| compound | case | functional | remark | result |
|---|---|---|---|---|
| anatase TiO2(001) ALD starting surface with 4.7 terminal hydroxyls (OH) per nm² | reaction OH* + NH3 → NH2* + H2O (surface group's replacement), 1.28 nm² cell | transition-state theory on r2SCAN+rVV10 | not checked against measurements; a barrierless path may exist; the barrier may be largely the molecule's release from another site; the products lie above the transition state | log10 k (s⁻¹) for barrier crossing from the adsorbed state, 300 °C 3.2; log10 k (s⁻¹) for barrier crossing from the adsorbed state, 400 °C 4.6 |
| amorphous oxide with a metal composition of In:Ga:Zn = 2:1:3 | O atom (bonded to 1 In, 1 Ga and 2 Zn; 3.23 Å from the defect) at an O vacancy (charge 0; the missing O was bonded to 3 In and 1 Zn; nearest metals In at 1.9 Å, Zn at 2.3 Å, In at 2.4 Å, In at 2.5 Å and Zn at 2.8 Å) | HSE06 on r2SCAN geometries | such values missed their lab check; a learned potential made the glass; it may ionize in a larger cell; the sign means little, as η is near 1 | electric quadrupole coupling constant C_Q of the O-17 nucleus 2.94 MHz |